Computed values

| Crystal | System | Method | Remark | log10 θ_mol,eq (fractional, non-reactive) at 250 °C |
|---|---|---|---|---|
| model SiOCH: methylated a-SiO₂, 2.8 Si-CH₃ nm⁻², 1.4 OH nm⁻² | hexanethiol adsorbed, 1.45 nm² cell, gas at 10 Pa | transition-state theory on ωB97M-V//r2SCAN+rVV10 | not checked against measurements; one patch of a glass that a learned potential made; the slab may have a lower form | -5.6 |